Simulation summary

Ru(0001), with a quarter layer of O in hcp hollows (2×2), surface Ru atom (bonded to 9 Ru, and to P of the adsorbate; 1.2 Å below the adsorbate-free surface's top heavy atom) beside intact adsorbed PH3, coverage 0.99 per nm² | r²SCAN+rVV10 (remark: at best metastable, as a reacted form is lower) | shortest bond length Ru-Ru: 2.60 Å | longest bond length Ru-Ru: 2.71 Å | bond length Ru-P (to the adsorbate): 2.30 Å